r2SCAN+rVV10 gives 1L-SiH/1L-Cu₂WS₄ an interface binding energy of 7.81 meV Å⁻², an interlayer separation of 2.601 angstrom and an interface dipole potential step of -0.003 eV.